DFT results

At the HSE06 hybrid DFT level, a W-for-Si substitution (W_Si) in γ-Nb5Si3 (site fraction 1/12) shows a ΔE_sub of 3.10 eV.
According to r2SCAN meta-GGA, a Ta-for-Nb substitution (Ta_Nb) (site 2 of 2) in Ti2Si3Nb2C7 (Cm) (site fraction 1/6) has a cell length a of 5.602 Å, a lattice constant b of 3.234 Å, a unit-cell parameter c of 19.03 Å, an average distance from the dopant site to its 4 nearest neighbors of 2.073 Å and a volumetric strain based on volume per atom of -0.045 %.
At the SG4 level, HgCd2SSe2 (P1) shows an average volume per atom of 27.3 Å³/atom.
According to r2SCAN meta-GGA, AgSi2As3 (Cc) has a ΔHf of -0.02 eV per atom.
According to DFT (PBEsol), a neutral vacant Sb site (Va_Sb) (site 2 of 3) in ordered In0.25Al0.75P0.25Sb0.75 (Pmm2) (cell size N_atoms = 32) has a net spin magnetisation per cell of 0.926 Bohr magnetons and a largest single-site spin moment (m_max) of 0.042 Bohr magnetons.
At the DFT-LDA level, the (010) surface of TiV2C2 (Immm) (8.0 Å thin film) shows an average DOS within approximately ±0.2 eV of the Fermi level of 0.586 states/eV per atom.
At the SOGGA level, AlInGa10P8As4 (Cm) (remark: doubtful: it includes the strain energy of another functional's geometry) shows a mixing enthalpy with respect to P3m1 InGa5P4As2 and P3m1 AlGa5P4As2 of -1.749 meV per atom.
According to DFT (PBEsol), neutral antisite Ti on the Mg sublattice (Ti_Mg) (site 2 of 3) in Mg3TiRh4 (P4/mmm) (cell size N_atoms = 32) has an average DOS within approximately ±0.4 eV of the Fermi level of 0.355 states/eV per atom.
At the r2SCAN meta-GGA level, the (11-20) surface of ordered Cd0.25Zn0.75Te (R3m) (6.5 Å thin film) shows a conduction band minimum below the vacuum level of 3.53 eV.
According to HSE06 hybrid DFT, the (100) surface of Ag5F3Br2 (C2/m) (20.6 Å film) has a calculated band gap of 1.13 eV.
According to rSCAN, TiFeP (P-62m) has an average DOS within approximately ±0.4 eV of the Fermi level of 0.670 states/eV per atom.
At the WC level, the neutral Li interstitial (Li_i) in NaTlCdTe2 (C2/m) (vs. pure elements, 30 atoms/cell) (remark: doubtful: it includes the strain energy of another functional's geometry) shows an E_f of -0.47 eV.
According to OFR2, K2CuO2 (I4/mmm) has a magnetization M of 0.20 μ_B/atom.
At the HSE06 hybrid DFT level, the (11-20) surface of CaNbB4 (P6/mmm) (9.3 Å thin film) shows a calculated band gap of 0.00 eV.
At the optB88-vdW level, ScHf3Al8 (Cm) shows an average DOS within approximately ±0.4 eV of the Fermi level of 0.365 states/eV per atom.
At the PET-OMat-S (machine-learned potential) level, the neutral Li interstitial (Li_i) in Rb2ZnGe (Cmcm) (vs. pure elements, 32 atoms/cell) shows an E_f of 0.77 eV.
According to r2SCAN meta-GGA, a neutral vacant In site (Va_In) (site 2 of 5) in ordered InP0.5As0.5 (Pmm2) (cell size N_atoms = 32) (remark: doubtful: the moment doesn't fit the electron count, so bands are partly filled on this k-mesh) has a net spin magnetisation per cell of 1.747 Bohr magnetons and a largest single-site spin moment (m_max) of 0.233 Bohr magnetons.
According to r²SCAN+SOC, an As-for-Ge substitution (As_Ge) (5-fold site) in Ca2Ir4InGe3 (C222) (site fraction 1/9) has an average DOS within approximately ±0.4 eV of the Fermi level of 0.381 states/eV per atom.
At the TM level, a Cd-for-Pd substitution (Cd_Pd) (site 3 of 3) in FePd3 (C2/m) (site fraction 1/24) shows an average DOS within approximately ±0.4 eV of the Fermi level of 0.794 states/eV per atom, a spin polarization ratio near the Fermi energy of -45.97 %, a net spin magnetisation per cell of 33.36 Bohr magnetons and a largest single-site spin moment (m_max) of 3.335 Bohr magnetons.
At the HSE06+D3(BJ) level, neutral antisite Se on the Cl sublattice (Se_Cl) in SbSeCl (P21/m) (cell size N_atoms = 24) shows a calculated width of the largest electronic gap close to EF of 1.268 eV and a calculated energy gap between occupied and unoccupied states of 0.000 eV.
According to HSE12, the (11-20) surface of AgCl (R3m) (8.4 Å thin film) has an ionisation energy of 7.74 eV. Measurements on AgCl (Fm-3m) find an ionisation energy of 7.55 eV (UPS).
At the MACE-MPA-0 (machine-learned potential) level, the (11-20) surface of TaMoN2 (P-3m1) (7.2 Å thin film) shows a specific surface energy of 1.99 J m-2.
At the MGGAC level, the (11-20) surface of Ag2Al7 (P-31m) (7.6 Å thin film) shows a vacuum work function of 4.26 eV.
According to MS0, the (11-20) surface of Ti4C3O (R-3m) (7.6 Å thin film) has an average DOS within approximately ±0.2 eV of the Fermi level of 0.328 states/eV per atom.
According to MS-PBEl, a neutral vacant C site (Va_C) (site 1 of 2) in W4Mo2C3 (Cm) (cell size N_atoms = 27) has an average DOS within approximately ±0.4 eV of the Fermi level of 0.507 states/eV per atom.
At the DFT (PBEsol) level, CsAgCdTe2 (I-4m2) shows a direction-averaged hole mass mh (harmonic mean) of 0.354 m0, a Hill-averaged shear modulus GH of 6.76 GPa, a Young's modulus (Voigt–Reuss–Hill average) of 18.53 GPa, a C11 of 53.19 GPa and a C12 of 10.17 GPa.
At the DFT (PBEsol) level, Sc2ZrCo3 (P4/mmm) shows an average DOS within approximately ±0.2 eV of the Fermi level of 0.649 states/eV per atom, a spin polarization ratio near the Fermi energy of 13.58 %, a Hill-averaged shear modulus GH of 60.04 GPa, a Young's modulus (Voigt–Reuss–Hill average) of 156.5 GPa, a C11 of 223.0 GPa and a C12 of 98.36 GPa.
According to DFT (PBEsol), Mg8Pt2Bi3 (Cmmm) has an average DOS within approximately ±0.4 eV of the Fermi level of 0.336 states/eV per atom, a Hill-averaged shear modulus GH of 21.29 GPa, a Young's modulus (Voigt–Reuss–Hill average) of 55.71 GPa, a Hill-averaged Poisson ratio of 0.308, a polycrystalline P-wave velocity of 3.408 km s⁻¹ and a transverse sound velocity vt of the polycrystalline aggregate of 1.795 km s⁻¹.
According to HISS, Cd2Hg5Te7 (I-4m2) has a calculated width of the largest electronic gap close to EF of 0.641 eV and a calculated energy gap between occupied and unoccupied states of 0.641 eV.
According to HSE06 hybrid DFT, a Sn-for-Si substitution (Sn_Si) (next to 5 Si, 1 Ta and 4 W) in TaW2Mo2Si10 (I4/mmm) (10% Sn doping) has an average DOS within approximately ±0.4 eV of the Fermi level of 0.152 states/eV per atom.
At the r2SCAN meta-GGA level, HfNi3 (Pmmn) shows a calculated band gap of 0.00 eV.
According to r2SCAN meta-GGA, the (110) surface of Ti2TaFe (P4/mmm) (10.5 Å thin film) has a mean nearest-neighbour distance of 2.549 Å, a film thickness (nucleus to nucleus) of 8.440 Å and a shortest interatomic distance of 2.378 Å.